First-principles data

Task: estimate the r2SCAN on HSE06 geometries result for the Zr_Hf–O_i center in monoclinic HfO2 (charge +1, spin 1/2, about C1 symmetry, nucleus: O with 1 O at 1.37 Å, 2 Hf at 2.17 to 2.34 Å and 1 Zr at 2.29 Å, 1.37 Å from the atom with the most spin) (remark: this charge is never the stable one).
Answer: ¹⁷O quadrupole coupling constant -15.4 MHz and Voronoi spin population of the atom 0.143 electrons